DFT results

The [010] step on the (100) surface of Pt [Fm-3m, #225] (unreconstructed, one layer high, from the vicinal (501) surface with terraces 9.8 Å wide) was studied in GGA-PBEsol (remark: the same calculation in r2SCAN+rVV10 missed its lab check), where its energy to form one repeat length of step edge equals 243 meV and its formation energy per unit length of step edge equals 62.1 meV/Å.